First-principles data

| Compound | Symmetry | Theory | Cell volume per atom [Å³/atom] |
|---|---|---|---|
| tetragonal C₁₀H₆CaN₄O₄ | I4₁/amd, No. 141 | r²SCAN+rVV10 | 10.7 |
| orthorhombic Sc₂Co₃Ge₅ | Cmc2₁, No. 36 | r²SCAN | 14.8 |
| orthorhombic CaPd₆Au₅ | Immm, No. 71 | r²SCAN | 16.7 |
| trigonal Ba₃ScNb₂O₉ | P3̄m1, No. 164 | r²SCAN | 13.9 |
| tetragonal SrAg₂O₂ | I4₁/amd, No. 141 | r²SCAN | 16.7 |
| orthorhombic TiAt₂O₇ | Cmcm, No. 63 | r²SCAN | 14.5 |
| tetragonal Ba₂Mg₄InSn₃ | P4̄m2, No. 115 | r²SCAN | 29.2 |
| YbFeB4 | Pbam | r²SCAN | 9.2 |